Calculated properties

When zinc atoms randomly occupying silicon lattice sites in TiSi2 (titanium disilicide) (space group Fddd) (6.2 per 100 lattice sites, or 9% of the Si sites) is calculated with PBEsol, the typical distance from Zn to the nearest Zn is 3.12 Å, the typical distance from Zn to the nearest Ti is 2.61 Å, the typical distance from Zn to the nearest Si is 2.54 Å, the typical distance from Ti to the nearest Ti is 3.14 Å, the typical distance from Ti to the nearest Si is 2.53 Å and the typical distance from Si to the nearest Si is 2.52 Å.
When the reaction Ge-Se + HF → Ge-F + H-Se of one molecule with one Ge-Se bond in GeSe in non-crystalline form (at one 2.4 Å bond picked as typical, with the attacked Ge bonded to 4 Se, and the leaving Se to 2 Ge at an angle of 98° to the bond) is calculated with r²SCAN+rVV10 (remark: not checked against measurements; a learned potential made the glass), the energy of the molecule beside the bond before it reacts (relative to the free gas and the empty glass) is -0.25 eV.
When Sn_Hf-C_O in m-hafnium(IV) oxide (charge -1, spin 1/2, on the O site with 4 Hf at a mean 2.20 Å, about C1 symmetry, nucleus: Hf with 6 O at 2.06 to 2.27 Å and 1 C at 2.28 Å, 2.28 Å from the atom with the most spin) is calculated with DD-PBE0 on HSE06 geometries (remark: this charge is never the stable one), the net spin on the atom (in its Voronoi cell) is -0.001 electrons.
We ran HSE06 on r²SCAN geometries on an O atom (neighbours Ga at 1.89 Å (which has 3 O), Zn at 2.01 Å (4 O), Zn at 2.03 Å (4 O), Zn at 2.03 Å (4 O); 3.18 Å from the defect) at an O vacancy holding one H (charge 0; as H on metal; the missing O was bonded to 2 Ga and 1 Zn; nearest metals Ga at 1.8 Å, Ga at 1.8 Å, Zn at 1.9 Å, Zn at 3.3 Å and Zn at 3.4 Å) in amorphous Ga-Zn mixed oxide with a molar Ga-to-Zn ratio of 1:5 (remark: a learned potential made the glass; it may ionize in a larger cell; this form is never the stable one in HSE06) and found that its net s spin on the atom (in its PAW sphere) is 0.006 electrons and its net p spin on the atom (in its PAW sphere) is 0.052 electrons.
When a surface Si atom (bonded to Si and 2 Ge, and to Cl of the adsorbate; 0.7 Å below the adsorbate-free surface's top heavy atom) beside intact adsorbed MoO2Cl2 on clean, dimerized Si0.5Ge0.5(100) with p(2x2) dimer buckling (coverage 0.82 per nm²) is calculated with r²SCAN on r²SCAN+rVV10 geometries (remark: one random arrangement of the alloy; at best metastable, as a reacted form is lower), the Bader charge of Si (ground state) is 0.40 e and the Bader charge of Si (with the core hole, counting its charge) is -0.36 e.
We ran a mean-field microkinetic model on rev-vdW-DF2 (worse than guessing on published processes) on thermal ALD of MoSi2 on Mo/Si-terminated tetragonal MoSi2(110) from MoCl4, then SiH4 (doses: 10 Pa for 2 s then 100 Pa for 10 s, with 5 s purges) (remark: this model missed its lab check; self-limited growth) and found that its net Mo growth per cycle (200 °C) is 0.19 atoms/nm² and its net Si growth per cycle (200 °C) is 0.38 atoms/nm².
When the gas-phase protolysis Cu(acac)2 + CH3CH(CH3)OH → Cu(CH3CH(CH3)O)(acac) + Hacac (Hacac: acetylacetone (enol), acac: acetylacetonate) is calculated with collision-limit rate theory on r²SCAN-D4//ωB97X-D3(BJ) (remark: the same calculation in ωB97M-V missed its lab check on rates; no saddle was found, and the real rate may be far lower), the log10 of an upper bound on the rate constant in cm³ molecule⁻¹ s⁻¹ (100 °C, high-pressure limit) is -21.0, the log10 of an upper bound on the rate constant in cm³ molecule⁻¹ s⁻¹ (200 °C, high-pressure limit) is -18.3, the log10 of an upper bound on the rate constant in cm³ molecule⁻¹ s⁻¹ (300 °C, high-pressure limit) is -16.6 and the log10 of an upper bound on the rate constant in cm³ molecule⁻¹ s⁻¹ (400 °C, high-pressure limit) is -15.4.
When Be (beryllium) (space group P6_3/mmc) (in tension along [10-10], other stresses relaxed) is calculated with r2SCAN, the true tensile stress (at 15% tensile strain) is 31.1 GPa, the true tensile stress (at 17.5% tensile strain) is 32.3 GPa, the true tensile stress (at 20% tensile strain) is 32.7 GPa, the true tensile stress (at 22.5% tensile strain) is 32.6 GPa, the true tensile stress (at 25% tensile strain) is 32.1 GPa and the true tensile stress (at 27.5% tensile strain) is 31.4 GPa.